Computed values

formula & symmetry & system & functional & remark & result & experimental value \\
\hline
orthorhombic Ga2 Se3 & Pnma, orthorhombic & - & mBEEF & - & calculated band gap 1.6 eV & Ga2 Se3 (phase not stated): band gap 2.0 eV \\
orthorhombic As1 Ni1 Zr1 & Cmcm, orthorhombic & - & r2SCAN+D3(BJ) & - & longest As–X distance (X = first-shell neighbor) 2.220 angstrom & - \\
Sr2LaRuO6 & P-1 & - & WC & - & heat of formation -2.4 eV/atom & - \\
rhombohedral Bi1 Li1 O6 Si2 & R3, rhombohedral & - & GW (G0W0 from HSE06) & - & calculated band gap 5.4 eV & - \\
orthorhombic Pd3 Pt3 Sc2 & Pmmm, orthorhombic & - & SevenNet-l3i5 (machine-learned potential) & - & softest optical mode frequency at q = 0 (negative if unstable) 78.29 cm-1 & - \\
tetragonal Co4 Ge1 Sc2 Sn1 & P4/nmm, tetragonal & - & PBEsol & - & mean atomic volume 13 Å3/atom & - \\
wurtzite GaAs & P6$_{3}$mc, hexagonal & under +3.6% shear between [0001] and [1$\bar{1}$00] & PBEsol & - & CBM effective mass 0.03 m_e & unstrained GaAs (zinc blende, F-43m): electron mass 0.067 m_e (0 K) \\
tetragonal Al6 Co3 Pt1 Ru2 & P4/mmm, tetragonal & - & TPSS & - & D(E) averaged from about 0.4 eV below to about 0.4 eV above E$_{F}$ 0.493 states/eV per atom; spin polarization around the Fermi energy 7.08 %; max. atomic spin moment m$_{s}$ 0.382 μ_B & - \\
tetragonal Bi1 Ca4 Cl1 Se2 & I4/mmm, tetragonal & - & HSE06 & - & calculated smallest valence-to-conduction band gap at the same k-point 1.965 eV; G$_{VRH}$ 26.89 GPa; polycrystalline Young's modulus (Hill) 66.07 GPa; elastic stiffness c11 94.60 GPa; elastic stiffness c12 16.63 GPa; elastic stiffness c13 17.02 GPa & - \\
rhombohedral Cu1 Lu1 O2 & R$\bar{3}$m, rhombohedral & - & HSE06 & - & calculated band gap 3.9 eV & - \\
LaAu2CdGa2 & P-3m1 & -1.5% uniaxial strain along [0001] & PBEsol & - & calculated band gap 0.0 eV & - \\
orthorhombic Ga1 Gd4 Hg2 Pt1 & Pmmm, orthorhombic & -1.5% strain applied along the [010] axis & HISS & - & D(E) averaged from about 0.2 eV below to about 0.2 eV above E$_{F}$ 0.514 states/eV per atom; spin polarization around the Fermi energy 26.21 %; max. atomic spin moment m$_{s}$ 7.172 μ_B; strain energy E$_{s}$ 1.207 meV/atom; uniaxial stress (tension positive) -0.835 GPa & - \\
FeS6F2 & P-1 & spins alternating (010) planes & r2SCAN+rVV10 & - & crystallographic density D$_{x}$ 2.880 g cm⁻³; mean NN distance 1.999 angstrom & - \\
hexagonal Ag2 Cu1 Mg3 Y3 & P$\bar{6}$2m, hexagonal & - & r²SCAN & - & D(E) averaged from about 0.2 eV below to about 0.2 eV above E$_{F}$ 0.789 states/eV per atom & - \\
BiSb3Te6 & C2/m & C2/m order with 47% unlike pairs & PBEsol & doubtful: the k-mesh, or the interpolation on it, may be too coarse & lattice constant a 7.942 angstrom; b lattice parameter 22.37 angstrom; lattice constant c 7.392 angstrom; lattice angle β of the conventional cell 109.3 deg & - \\
TiB & Pnma & - & PET-MAD-S 1.6 (machine-learned potential) & - & G$_{VRH}$ 155.4 GPa; polycrystalline Young's modulus (Hill) 356.0 GPa; Poisson's ratio (Voigt–Reuss–Hill average) 0.145; longitudinal wave velocity of the polycrystalline aggregate 9.044 km s⁻¹; polycrystalline shear wave velocity 5.825 km s⁻¹; Debye temperature from elastic constants 865.7 K & Young's modulus 371 GPa, Debye temperature 662 K (calorimetric, traces of TiB2, low-temperature specific heat) \\